Computed values

formula; space group; case; experiment; theory; calculated E_g [eV]
monoclinic Zn₂Mg₂S₃Se; Pm, monoclinic; -; -; DFT-HSE06; 3.1
rhombohedral YScO₃; R3c, rhombohedral; under uniaxial strain of -2.25% in the [0001] direction; YScO3 (phase not stated): band gap = 5.8 eV (film, co-sputtered on Ge); DFT (LDA); 4.3